First-principles data

## Sr-La-Mg compound SrLa5Mg6 (Immm, orthorhombic)
DFT-r2SCAN results
nearest-neighbour La–Mg distance: 3.41 angstrom
nearest-neighbour Sr–Mg distance: 3.53 angstrom